yellow TlI by rev-vdW-DF2 → energy relative to the CsCl type structure -8.39 meV/atom